DFT results

Calculations on the decomposition of CH2NH* into CHNH* and H* over Ni/Si-terminated NiSi(010) (lattice constants ordered b < a < c) with harmonic transition-state theory on rev-vdW-DF2 (remark: this method missed its lab check on barriers) yield a base-10 logarithm of the forward reaction rate constant in s⁻¹ at 200 °C of 4.0, a base-10 logarithm of the forward reaction rate constant in s⁻¹ at 300 °C of 5.7, a base-10 logarithm of the forward reaction rate constant in s⁻¹ at 400 °C of 6.9, a log10(k_rev/s⁻¹) at 300 °C, per site at unit coverages of 7.1 and a log10 γ at 300 °C, γ = reaction probability per gas-surface collision of 0.0.
With HSE06, we obtain for the S–O complex (S_{Ge}–O_{i}) in germanium (at the measured lattice, charge 0, C1 symmetry) an O–Ge separation averaged over 2 neighbours of the defect's oxygen atom (64-site supercell, single-k-point sampling) of 1.761 Å and a S–Ge separation averaged over 2 neighbours of the defect's sulfur atom (64-site supercell, single-k-point sampling) of 2.329 Å.
With r²SCAN, we obtain for H interstitial in amorphous Ga-Zn-O (Ga:Zn = 1:5) (q = +1, O–H group with O–Zn = 2.01, 2.09, 2.18 Å and H···O = 2.57 Å to the next O) (remark: a learned potential made the glass; this method's wavenumbers just missed their lab check) an O-H stretching frequency in the harmonic approximation of 3688 cm^-1, an O–H bond length of 0.969 Å and a Bader charge on H of 0.59 e.
Calculations on the O recoil in hafnium oxide (monoclinic baddeleyite structure, axes a < b < c, β = 99°, bonded to 3 Hf, 192-atom cell at 0 K, kicked about 3° off the line of one of its bonds, away from that neighbour, 33° from pointing at a bonded neighbour, 112° from the c axis, on a line that passes 1.0 Å from the O atom 2.3 Å ahead, one trajectory after a recoil of 29.7 eV) with r²SCAN molecular dynamics yield a recoil atom displacement after 28.08 fs of 2.65 Å, a recoil atom displacement after 41.54 fs of 3.41 Å, a recoil atom displacement after 63.54 fs of 3.78 Å, a recoil atom displacement after 93.88 fs of 3.86 Å, a recoil atom displacement after 139.16 fs of 3.95 Å and a recoil atom displacement after 207.87 fs of 3.71 Å.
Calculations on a C substitutional on Se (C_{Se}) in cadmoselite (cadmium selenide) with r²SCAN+rVV10 (remark: the spin is unsure) yield a μ_C in the PAW sphere at defect charge state q = -1 of 0.33 Bohr magnetons.
With harmonic transition-state theory on RPBE//rev-vdW-DF2, we obtain for PtF6* dissociation to PtF5* + F* on Si-terminated PtSi(011) (cell axes ordered b < a < c) (remark: it probably has a faster way to split; further bonds break past the saddle) a base-10 logarithm of the forward reaction rate constant in s⁻¹ at 200 °C of 13.0, a base-10 logarithm of the forward reaction rate constant in s⁻¹ at 300 °C of 13.1, a base-10 logarithm of the forward reaction rate constant in s⁻¹ at 400 °C of 13.1, a log10(k_rev/s⁻¹) at 300 °C, per site at unit coverages of -7.8 and a log10 γ at 300 °C, γ = reaction probability per gas-surface collision of 0.0.
With r²SCAN ΔSCF, we obtain for the As–Ga complex (As_{N}–Ga_{i}) in gallium nitride (charge +1, atom: As with 5 Ga at 2.30 to 2.43 Å, part of the defect) (remark: such values missed their lab check) an As 3d XPS chemical shift vs. As on the Ga site (q = +2) of -4.18 eV, an As 3d initial-state CLS vs. As_Ga (q = +2) of -4.14 eV and a final-state contribution to the As 3d core-level shift relative to As on the Ga site in charge state +2 of -0.04 eV.
With rev-vdW-DF2, we obtain for substitutional defect F_S in an unsupported GaS sheet one monolayer thick (remark: not checked against measurements) a ΔHf of the neutral defect from F2 gas and α-S of -0.76 eV.
Calculations on substitutional Mn on the Mo site at an edge dislocation with a ⟨100⟩ Burgers vector in molybdenum (Im-3m) (b = ⟨100⟩, line direction ⟨011⟩, slip plane (011), defect spacing of 8.9 Å along the line) with GGA-PBEsol (remark: the same calculation in r2SCAN missed its lab check in other metals) yield a defect–dislocation interaction energy, with attraction counted as positive of 1.59 eV.
Calculations on the recoil ejection of Cl from the surface of Si0.5Ge0.5(100)-2×1 passivated with one chlorine atom per dimer atom (primary knock-on atom Cl in the topmost position, 1 Cl–Ge bond to the slab, directed along the normal toward vacuum, 1.22 nm² cell, 0 K) with r²SCAN (remark: Bader's method divides the host's own bonds unreliably) yield an average QTAIM charge of the Ge atoms directly bonded to it before the impulse of 0.40 e.
With r²SCAN+rVV10, we obtain for a C atom (in a molecule with no bond to the surface; bonded to H and 3 F) of intact adsorbed CHF3 on clean amorphous InGaZnO4 (adsorption density 0.86 nm⁻²) (remark: one small patch, and a learned potential made the glass) a bonded C–H distance of 1.09 Å, a length of the shortest carbon–fluorine bond of 1.32 Å, a largest bond length d(C–F) of 1.39 Å and a vertical position with respect to the top non-H surface atom prior to adsorption of 0.9 Å.
With binary-encounter-Bethe (BEB) theory on Hartree-Fock orbitals with an ωB97M-V threshold, we obtain for gaseous SnCl4(SMe2) (name: tetrachloro(dimethyl sulfide)tin) (remark: not checked against measurements) a peak value of the total electron ionisation cross-section Q_ion of 24.0 Å² and an electron kinetic energy at the ionisation cross-section peak (E_peak) of 70 eV.
Calculations on the reaction Si-H* + BuSH → Si-SBu* + H2 (BuSH = butanethiol) on Si-H/NH-terminated β-Si3N4(0001) (6.0 and 6.0 nm⁻², respectively) (cell footprint 1.50 nm², gas pressure set to 10 Pa) with transition-state theory on optB88-vdW//r²SCAN+rVV10 (remark: r2SCAN+rVV10 missed its lab check on sticking probabilities) yield an Arrhenius activation energy of the reaction from the adsorbed state at 250 °C of 2.02 eV, a log10[k(250 °C)/s⁻¹] for the adsorbed precursor state reacting of -7.9, a log10 of the backward rate constant (s⁻¹) at 250 °C of -11.6 and a log10 of the probability of reaction per gas-surface collision at 250 °C of -19.1.
With r²SCAN, we obtain for Al–Sc co-doped polar o-phase HfO2 (Pca2_1) with Al on 6.25% and Sc on 6.25% of cation sites, compensated by vacancies on 3.12% of O sites (zero stress, single Hf28Al2Sc2O62 SQS, single domain, axis 1 ∥ long axis, axis 3 ∥ P (fluorite reference)) (remark: not checked against measurements; functionals disagree widely) a d33,f piezo coefficient of a clamped thin film (c-axis direction) of 1.75 pm/V.
With ωB97M-V//r²SCAN+rVV10, we obtain for Mo(CO)6 on an amorphous SiO2 surface with an Si-CH3 density of 4.1 nm⁻² (molecularly adsorbed at 0.69 per nm²) (remark: not checked against measurements; one small patch, and a learned potential made the glass) an adsorption energy E_ads (negative = exothermic) of -0.59 eV.
Calculations on the reaction MoCl5 → MoCl4* + Cl* at a full inhibitor layer of 3-hexyne (bound by hexyne → C6H9* + ½ H2; 3.4 per nm²) on bare W(110) (1.48 nm² cell, gas at 10 Pa) with transition-state theory on optB88-vdW//r²SCAN+rVV10 (remark: not checked against measurements; each molecule is taken to wait as the bound ion; from a constrained structure, not a true saddle; the adsorbed precursor is ionized, so this holds only at about one per cell; the inhibitors move aside, over an unknown barrier; the product can fall back, so it assumes a further step that takes 1 s; the top may be a constrained point on the way into the layer; with estimated vibrations) yield a log10 of net reaction events per site per second at 250 °C, disregarding competing reactions of -17.8, a log10 of net reaction events per site per second at 400 °C, disregarding competing reactions of -16.7 and a log10 of net reaction events per site per second at 550 °C, disregarding competing reactions of -16.1.
Calculations on Al on Si's site next to interstitial O in diamond cubic Si (Fd-3m) (charge 0, spin 1/2, about Cs symmetry, nucleus: Al with 1 O at 1.69 Å and 3 Si at 2.39 to 2.55 Å, part of the defect, 2.55 Å from the atom with the most spin) with DD-PBE0 on HSE06 geometries (remark: this charge is never the stable one; probably depends on the cell's size; sensitive to the k-mesh) yield a ²⁷Al quadrupolar coupling constant of 13.3 MHz and a N↑ − N↓ in the atom's Voronoi cell of 0.096 electrons.
With r²SCAN, we obtain for a Ga atom (neighbours O at 1.89, 1.94, 1.95 and 2.05 Å; H at 1.62 Å; nearest metal Ga at 2.73 Å; 1.62 Å from the defect) at interstitial H (charge -1; as H on metal; nearest metals Ga at 1.6 Å, Ga at 2.0 Å, Ga at 2.7 Å, Ga at 2.8 Å and Ga at 3.2 Å) in amorphous form of Ga2O3 (remark: such values missed their lab check; a learned potential made the glass; usually not the lowest form at this charge) a ⁷¹Ga C_Q of -23.7 MHz and a quadrupole asymmetry parameter η of 0.15.
With r²SCAN, we obtain for an In atom (with a share of the trapped electrons; neighbours O at 2.15 and 2.18 Å; nearest metal Zn at 2.85 Å; 1.23 Å from the defect) at an O vacancy (charge 0; the missing O was bonded to 1 In and 3 Zn; nearest metals In at 1.2 Å, Zn at 2.0 Å, Zn at 2.4 Å, Zn at 2.8 Å and Zn at 3.3 Å) in amorphous 3:1:1 indium-gallium-zinc oxide (remark: a learned potential made the glass) a change in s-orbital occupation in the atomic sphere relative to the same atom in the defect-free structure of 0.28.
With BEEF-vdW on rescaled rev-vdW-DF2 geometries, we obtain for substitutional N at a site 0.7 Å below the Ru(10-10) surface (off-site relaxation of N) (remark: the same calculation in rev-vdW-DF2 missed its lab check on pure metals; metastable, as the impurity lies lower away from the site) an energy change on replacing one ruthenium atom with nitrogen drawn from gaseous NH3 less 3/2 H2, the removed atom going to solid ruthenium of 1.82 eV and a seg. energy (ref. like site at depth 4.6 Å, negative favors this site) of -2.30 eV.
Calculations on the dissociation of an isolated CHF2CF2CH2F molecule into CHF2CF2CH2 and F⁻ upon capture of a free electron (parent molecule: 1,1,2,2,3-pentafluoropropane) with r²SCAN-D4//ωB97X-D3(BJ) (remark: not checked against measurements) yield a reaction threshold energy from thermochemistry at 0 K of 1.21 eV.
Calculations on the gas-phase dissociative ionization e⁻ + AuMe(C2H4) → Au(C2H4)⁺ + CH3 + 2 e⁻ with ωB97M-V//ωB97X-D3(BJ) (remark: not checked against measurements) yield a reaction threshold energy from thermochemistry at 0 K of 9.94 eV.
Calculations on Ti substituting for one Ni atom at a depth of 2.1 Å in Al/Ni-terminated NiAl(110) with RPBE on rescaled rev-vdW-DF2 geometries (remark: the same calculation in rev-vdW-DF2 missed its lab check on pure metals) yield an E_sub (Ti from Ti(s), Ni to FM Ni(s)) of 1.38 eV and a seg. energy (ref. like site at depth 4.2 Å, negative favors this site) of -0.16 eV.
Calculations on Cu4Si6Zr3 (I4/mmm) (r2SCAN lattice parameters and atomic positions) with PBEsol + Boltzmann transport with a constant relaxation time (remark: the same calculation in r2SCAN missed its lab check on Hall coefficients for a constant mean free path; so anisotropic that a polycrystal's value can lie far from the mean) yield an ordinary Hall coefficient for B ∥ a and ωcτ ≪ 1 at 295 K (RH < 0 for electrons) of 2.83 ×10⁻¹⁰ m³/C, a low-field ordinary Hall coefficient RH at 295 K for B ∥ c of 1.79 ×10⁻¹⁰ m³/C and a low-field ordinary Hall constant at 295 K, averaged over field directions (positive if hole-like) of 2.48 ×10⁻¹⁰ m³/C.